Computed values

interstitially incorporated Ir in amorphous Ga$_2$O$_3$, charge state +3, ground-state site in each structural model, averaged over models / DFT-r2SCAN (remark: a learned potential made the glass) / Bader charge of Ir 1.35 e / net spin moment 1 μB
bare Ir(111) slab, surface Ir atom (bonded to 9 Ir, and to W of the adsorbate; level with the adsorbate-free surface's top heavy atom) beside intact adsorbed WCl5, adsorbed at an areal density of 0.98/nm² / r2SCAN on r2SCAN+rVV10 geometries / Bader charge of Ir (ground state) -0.20 e / Bader charge of Ir (with the core hole, counting its charge) -0.34 e
TaC (Fm-3m), Ir migration by the vacancy mechanism, on C's site, paired with a vacancy of C / DFT-r2SCAN / Bader charge of Ir (at the transition state) -1.31 e / magnetic moment of Ir (at the transition state) 0 μB / relaxation volume (at the transition state) 18.9 Å³ / shortest Ir-C distance (at the transition state) 2.02 Å / shortest Ir-Ta distance (at the transition state) 2.43 Å
tungsten (Pm-3n, no. 223), migration of the iridium interstitial / DFT-r2SCAN / Bader charge of Ir (at the transition state) -1.44 e / magnetic moment of Ir (at the transition state) 0 μB / relaxation volume (at the transition state) 23.0 Å³ / shortest Ir-W distance (at the transition state) 2.23 Å